hydroxylated α-cristobalite SiO2(101) (single silanols, 4.9 OH/nm²), band of the bend of OH bonded to Si (mixed with the Si-O stretch of OH bonded to Si; motion of the slab's own bonds; one mode per cell) at the reacting site after the step O-HfCl3* + H → O-HfCl2* + HCl (earlier: HfCl4 binds at O-H and loses Cl as HCl), in-plane cell area of 1.6 nm²
functional: r2SCAN+rVV10
remark: such values missed their lab check in r2SCAN+rVV10; the product may have lower forms
harmonic normal-mode frequency: 932 cm^-1